{"compound": "InPS₃", "space_group": "Immm", "method": "r2SCAN", "ρ_calc [g cm⁻³]": 3.229, "nearest-neighbor distance averaged over all atoms [angstrom]": 2.269, "unit-cell edge length a [angstrom]": 7.023, "b lattice parameter [angstrom]": 7.888, "c lattice constant [angstrom]": 8.985, "average In-site bond length (13 nearest neighbors) [angstrom]": 3.535}
{"compound": "PbGaFe", "space_group": "F4̄3m", "method": "r2SCAN", "remark": "not the ground state", "ρ_calc [g cm⁻³]": 8.995, "nearest-neighbor distance averaged over all atoms [angstrom]": 2.712, "unit-cell edge length a [angstrom]": 6.263, "average Pb-site bond length (4 nearest neighbors) [angstrom]": 2.712}
{"compound": "SnIn₇Pt₄", "space_group": "P4̄3m", "method": "r2SCAN", "ρ_calc [g cm⁻³]": 10.70, "nearest-neighbor distance averaged over all atoms [angstrom]": 2.770, "unit-cell edge length a [angstrom]": 6.417, "average distance from Sn to its 4 nearest neighbors [angstrom]": 2.751, "average distance from In to its 4 nearest neighbors [angstrom]": 2.783}
{"compound": "AlBa₂AsO₆", "space_group": "Fm3̄m", "method": "HSE06", "ρ_calc [g cm⁻³]": 6.721, "nearest-neighbor distance averaged over all atoms [angstrom]": 2.065, "unit-cell edge length a [angstrom]": 7.758, "average As-site bond length (6 nearest neighbors) [angstrom]": 1.881}
{"compound": "PdTiSi", "space_group": "F4̄3m", "method": "r2SCAN", "ρ_calc [g cm⁻³]": 6.060, "nearest-neighbor distance averaged over all atoms [angstrom]": 2.532, "unit-cell edge length a [angstrom]": 5.847, "average Si-site bond length (4 nearest neighbors) [angstrom]": 2.532}
{"compound": "In₁₂Mn", "space_group": "Im3̄", "method": "PBEsol", "ρ_calc [g cm⁻³]": 7.612, "nearest-neighbor distance averaged over all atoms [angstrom]": 3.067, "unit-cell edge length a [angstrom]": 8.551, "average In-site bond length (11 nearest neighbors) [angstrom]": 3.194}
{"compound": "PtFeMn", "space_group": "Imm2", "method": "PBEsol", "remark": "not the ground state", "ρ_calc [g cm⁻³]": 12.99, "nearest-neighbor distance averaged over all atoms [angstrom]": 2.572, "unit-cell edge length a [angstrom]": 2.730, "b lattice parameter [angstrom]": 3.390, "c lattice constant [angstrom]": 8.448, "average Pt-site bond length (12 nearest neighbors) [angstrom]": 2.659}
{"compound": "MoNAs", "space_group": "C2/m", "method": "r2SCAN", "ρ_calc [g cm⁻³]": 7.376, "nearest-neighbor distance averaged over all atoms [angstrom]": 2.242, "unit-cell edge length a [angstrom]": 9.276, "b lattice parameter [angstrom]": 3.203, "c lattice constant [angstrom]": 6.740, "β angle of the conventional unit cell [deg]": 123.8}
{"compound": "Hg₂Mg₂SeS₃", "space_group": "Pm", "method": "HSE06", "ρ_calc [g cm⁻³]": 5.165, "nearest-neighbor distance averaged over all atoms [angstrom]": 2.491, "unit-cell edge length a [angstrom]": 5.859, "b lattice parameter [angstrom]": 4.159, "c lattice constant [angstrom]": 8.248, "β angle of the conventional unit cell [deg]": 90.11}
{"compound": "VAlFe₂", "space_group": "Cmmm", "method": "r2SCAN", "ρ_calc [g cm⁻³]": 6.901, "nearest-neighbor distance averaged over all atoms [angstrom]": 2.438, "average distance from V to its 8 nearest neighbors [angstrom]": 2.420}
{"compound": "BiTeO", "space_group": "I4/mmm", "method": "PBEsol", "ρ_calc [g cm⁻³]": 8.391, "nearest-neighbor distance averaged over all atoms [angstrom]": 2.494, "unit-cell edge length a [angstrom]": 4.077, "c lattice constant [angstrom]": 16.79, "d_avg (Te site to first-shell neighbours) [angstrom]": 2.731}
{"compound": "CrIr3", "space_group": "Pm-3m", "system": "+1.5% biaxial strain in the (110) plane", "method": "r2SCAN", "ρ_calc [g cm⁻³]": 18.50, "nearest-neighbor distance averaged over all atoms [angstrom]": 2.674, "shortest bond length from Cr to its first coordination sphere [angstrom]": 2.674, "largest Cr–ligand distance in the first coordination shell [angstrom]": 2.732, "lattice strain Δd/d0 of the (110) planes [%]": -0.658}
{"compound": "NaBO₂", "space_group": "I4̄2d", "measured": "NaBO2 (phase not stated): density 2.46 g/cm³ (298 K, hexagonal crystals)", "method": "r2SCAN", "ρ_calc [g cm⁻³]": 3.239, "nearest-neighbor distance averaged over all atoms [angstrom]": 1.686, "unit-cell edge length a [angstrom]": 4.604, "c lattice constant [angstrom]": 6.367, "average Na-site bond length (4 nearest neighbors) [angstrom]": 2.269}
{"compound": "CuTi₂C", "space_group": "P6₃/mmc", "method": "r2SCAN", "ρ_calc [g cm⁻³]": 5.514, "nearest-neighbor distance averaged over all atoms [angstrom]": 2.261, "unit-cell edge length a [angstrom]": 3.014, "c lattice constant [angstrom]": 13.12, "average Ti-site bond length (3 nearest neighbors) [angstrom]": 2.108}
{"compound": "Pb4Sn2SeSTe4", "space_group": "C2", "method": "HSE06", "ρ_calc [g cm⁻³]": 7.339, "nearest-neighbor distance averaged over all atoms [angstrom]": 3.032, "unit-cell edge length a [angstrom]": 7.740, "b lattice parameter [angstrom]": 13.55, "c lattice constant [angstrom]": 7.739, "β angle of the conventional unit cell [deg]": 109.8}
{"compound": "Ga₇NAs₆", "space_group": "R3m", "method": "r2SCAN", "ρ_calc [g cm⁻³]": 5.352, "nearest-neighbor distance averaged over all atoms [angstrom]": 2.342, "unit-cell edge length a [angstrom]": 3.912, "c lattice constant [angstrom]": 66.82, "d_avg (Ga site to first-shell neighbours) [angstrom]": 2.391}
{"compound": "Hf2TeSe", "space_group": "Pc", "method": "r2SCAN", "ρ_calc [g cm⁻³]": 10.87, "nearest-neighbor distance averaged over all atoms [angstrom]": 2.768, "unit-cell edge length a [angstrom]": 5.210, "b lattice parameter [angstrom]": 5.203, "c lattice constant [angstrom]": 6.863, "β angle of the conventional unit cell [deg]": 112.3}
{"compound": "Nb2AlC", "space_group": "Cm", "measured": "Nb2AlC (P63/mmc): density 6.5 g/cm³ (theoretical density from lattice parameters)", "method": "r2SCAN", "ρ_calc [g cm⁻³]": 6.414, "nearest-neighbor distance averaged over all atoms [angstrom]": 2.352, "average distance from Al to its 12 nearest neighbors [angstrom]": 2.985}
{"compound": "Ca4ZnIn", "space_group": "P4/mmm", "method": "r2SCAN", "ρ_calc [g cm⁻³]": 2.964, "nearest-neighbor distance averaged over all atoms [angstrom]": 3.238, "unit-cell edge length a [angstrom]": 3.768, "c lattice constant [angstrom]": 13.44, "d_avg (Ca site to first-shell neighbours) [angstrom]": 3.567}
{"compound": "RuK₂O₂F", "space_group": "P3̄m1", "method": "r2SCAN", "ρ_calc [g cm⁻³]": 4.555, "nearest-neighbor distance averaged over all atoms [angstrom]": 2.328, "unit-cell edge length a [angstrom]": 3.271, "c lattice constant [angstrom]": 9.060, "average Ru-site bond length (6 nearest neighbors) [angstrom]": 2.103}
{"compound": "LiClF₂", "space_group": "R3̄m", "method": "r2SCAN", "ρ_calc [g cm⁻³]": 2.480, "nearest-neighbor distance averaged over all atoms [angstrom]": 1.951, "unit-cell edge length a [angstrom]": 3.323, "average Li-site bond length (6 nearest neighbors) [angstrom]": 2.129}
{"compound": "RuNbTaN₃", "space_group": "Amm2", "method": "PBEsol", "ρ_calc [g cm⁻³]": 10.92, "nearest-neighbor distance averaged over all atoms [angstrom]": 2.148, "unit-cell edge length a [angstrom]": 2.842, "b lattice parameter [angstrom]": 2.897, "c lattice constant [angstrom]": 15.40, "average Ru-site bond length (6 nearest neighbors) [angstrom]": 2.276}
{"compound": "B3 ZnO", "system": "+0.8% biaxial strain in the (110) plane", "measured": "unstrained ZnO (P63mc): density 5.67 g/cm³ (298 K)", "method": "r2SCAN", "ρ_calc [g cm⁻³]": 5.641, "nearest-neighbor distance averaged over all atoms [angstrom]": 1.981, "shortest bond length from Zn to its first coordination sphere [angstrom]": 1.981, "largest Zn–ligand distance in the first coordination shell [angstrom]": 1.982, "lattice strain Δd/d0 of the (110) planes [%]": -0.791}
{"compound": "ordered Nb₂Te₀.₅Se₀.₅", "space_group": "Imma", "method": "r2SCAN+D3(BJ)", "ρ_calc [g cm⁻³]": 7.822, "nearest-neighbor distance averaged over all atoms [angstrom]": 2.740, "unit-cell edge length a [angstrom]": 4.820, "b lattice parameter [angstrom]": 4.847, "c lattice constant [angstrom]": 21.02, "average distance from Se to its 5 nearest neighbors [angstrom]": 2.683}